InGaZnO4 (amorphous, low density, 5.24 g/cm³), In atom (neighbours O at 2.06, 2.11, 2.12, 2.13 and 2.13 Å; nearest metal In at 3.19 Å; 3.07 Å from the defect) at interstitial H (charge 0; as H on metal; nearest metals Zn at 1.7 Å, In at 2.2 Å, Zn at 2.5 Å, Ga at 2.8 Å and In at 3.1 Å)
functional: DFT-r2SCAN
remark: a learned potential made the glass; the structure isn't a minimum in HSE06; this form is never the stable one in HSE06
s-projected atomic spin population (PAW sphere): -0.001 electrons
p component of the local spin magnetization in the PAW sphere: -0.002 electrons
atomic d spin population ρd within the PAW radius: 0.001 electrons

electron-attachment-induced fragmentation of vapor-phase CoHF2 into CoF2⁻ and neutral H
functional: r2SCAN-D4//ωB97X-D3(BJ)
remark: not checked against measurements
thermochemical threshold at 0 K: -0.36 eV

Mo(NH2)(CO)2* dissociation to Mo(NH2)(CO)* + CO* on β-Mo2N(001) (Mo/N termination)
functional: harmonic transition-state theory on RPBE//rev-vdW-DF2
log10 of the reverse rate coefficient in s⁻¹ per surface site at 300 °C, for unit coverages of the reacting species: 5.6

gas-phase ion-pair formation e⁻ + BCl3(OMe2) → BCl3⁻ + Me2O⁺ + e⁻
functional: r2SCAN-D4//ωB97X-D3(BJ)
remark: not checked against measurements
thermochemical threshold at 0 K: 9.27 eV